DFT results

1. Zr3C2Cl2 in P63mc: r²SCAN width of the hyperbolic energy window 0.94 eV, chroma C* 11, CIELAB lightness 61, a* 7, CIELAB b* 9, lowest principal plasma energy 0.31 eV